Simulation summary

| compound | symmetry | functional | calculated band gap [eV] |
|---|---|---|---|
| Tl3Y5O12 | No. 32 | DFT-HSE06 | 2.49 |
| CuBe2GaTe4 | I-42m | DFT-HSE06 | 1.61 |
| BaLuHO2 | No. 154 | DD-RSH-CAM with spin-orbit coupling | 6.36 |
| K2HfO3 | No. 193 | DFT-HSE06 | 5.79 |
| MgNiHfTi3O10 | No. 10 | DFT-HSE06 | 3.55 |
| Mg5Zn2O7 | C2/m | DFT-HSE06 | 4.62 |
| Li3InV2O8 | No. 146 | DD-r2SCANH with spin-orbit coupling | 6.58 |
| Ti2PdPb | No. 129 | DFT-r2SCAN | 0.00 |